Calculated properties

[r2SCAN] CuNi2O4 in Fd-3m, (111) surface: surface energy = 1.29 J/m²
[r2SCAN+rVV10] double perovskite Cs2BiCuCl6, (111) facet (remark: may be polar): surface energy = 0.35 J/m²
[r2SCAN] Y2Pd4Zn3 in Cmce, orthorhombic, (041) facet: surface energy = 1.31 J/m²
[r2SCAN] Ga2TeS2 in I41md, (100) surface: surface energy = 0.51 J/m²
[r2SCAN] Lu15ScO16Se8 in Cm, (130) surface: surface energy = 0.89 J/m²
[r2SCAN] Cd3Se2S in Cc, monoclinic, (33-1) facet: surface energy = 0.40 J/m²
[r2SCAN] sudburyite (PdSb) in P63/mmc, (11-20) surface: surface energy = 0.78 J/m²
[r2SCAN] Li2CaSiO4 in I-42m, (001) surface: surface energy = 1.03 J/m²
[r2SCAN+rVV10] La5Pb2As in Pbam, orthorhombic, (100) facet: surface energy = 0.95 J/m²
[r2SCAN+rVV10] BaSrSb3 in Pnna, orthorhombic, (101) facet: surface energy = 0.53 J/m²
[r2SCAN] Sr3Ta4O12 in Im-3, (211) surface: surface energy = 1.49 J/m²
[r2SCAN+U] rhombohedral LaFeO3, (11-20) facet: surface energy = 1.17 J/m²
[r2SCAN] Ta3Os2 in Cmm2, orthorhombic, (100) facet: surface energy = 3.09 J/m²
[r2SCAN] Ta2Ga in I4/mcm, tetragonal, (111) facet: surface energy = 2.60 J/m²
[r2SCAN] LaZn2PN4 in I-42m, tetragonal, (101) facet (remark: may be polar): surface energy = 2.20 J/m²
[r2SCAN] Ti2In4N in P-3m1, trigonal, (0001) facet: surface energy = 0.17 J/m²
[r2SCAN] Y3CuO6 in P-1, triclinic, (1-10) facet: surface energy = 0.96 J/m²
[r2SCAN] MnFe3Si4 in R3, rhombohedral, (21-31) facet: surface energy = 2.14 J/m²
[r2SCAN] Al2Hf5N3 in R-3m, (01-15) surface: surface energy = 1.83 J/m²
[r2SCAN] ThAu2Al2 in P4/nmm, (112) surface: surface energy = 1.38 J/m²
[r2SCAN] Dy4Cu3Ga in R-3m, rhombohedral, (01-15) facet: surface energy = 1.25 J/m²
[r2SCAN+rVV10] Zr2Sn in I4/mcm, tetragonal, (211) facet: surface energy = 1.80 J/m²
[r2SCAN+rVV10] Ag8NiSn3Te4S8 in Cm, monoclinic, (110) facet: surface energy = 0.48 J/m²
[r2SCAN] TmAgW2O8 in P2/c, monoclinic, (111) facet (remark: perhaps lowered by a distortion): surface energy = 0.61 J/m²
[r2SCAN] La2CuS4 in P2_1/c, monoclinic, (001) facet: surface energy = 0.66 J/m²
[r2SCAN] Zr2Fe3Ge in P6_3/mmc, hexagonal, (10-13) facet: surface energy = 2.19 J/m²
[r2SCAN] Cd3ZnS4 in P-43m, cubic, (100) facet: surface energy = 0.66 J/m²
[r2SCAN] orthorhombic CaVO3, (110) facet (remark: perhaps lowered by a distortion): surface energy = 1.05 J/m²
[r2SCAN] Ti3Re2Ni in P4/mmm, tetragonal, (103) facet, nonmagnetic calculation: surface energy = 2.71 J/m²
[r2SCAN+rVV10] Lu2MgTe4 in Fd-3m, cubic, (100) facet: surface energy = 0.62 J/m²
[r2SCAN+rVV10] rock salt LaSb in Fm-3m, cubic, (100) facet: surface energy = 0.68 J/m²
[r2SCAN] SrGaAlSe4 in P4/nbm, tetragonal, (100) facet: surface energy = 0.26 J/m²